First-principles data

compound & space group & theory & remark & bulk modulus [GPa] \\
\hline
RuIr2Cu2Al4 & I-4m2 & DFT (PBEsol) & - & 151 \\
Hf2Ru6C & Fm-3m & MACE-MPA-0 (machine-learned potential) & - & 245 \\
NbW2Mo4 & Fmmm & PET-OMat-S (machine-learned potential) & - & 250 \\
Cs2MgBr4 & I4/mmm & revPBE0 & - & 12 \\
MgSiSbAs & I212121 & PET-OMAD-S (machine-learned potential) & - & 51 \\
VCoSi & R-3m & DFT (PBEsol) & - & 195 \\
Ga3Al2P4Sb & Imm2 & DFT (PBEsol) & - & 77 \\
Ca6SeTe5 & C2/m & DFT (r2SCAN) & - & 41 \\
stannite Cu2CdGeS4 & - & DFT (PBEsol) & - & 81 \\
NbRu4CuAl4 & Amm2 & MACE-MPA-0 (machine-learned potential) & - & 201 \\
Cu4Zn5 & I4/mmm & SevenNet-l3i5 (machine-learned potential) & doubtful: it relaxed to a cell whose proportions differ from the given one's by over 8% & 115 \\
La8P4Se2S & C2/m & PET-OMat-S (machine-learned potential) & - & 63 \\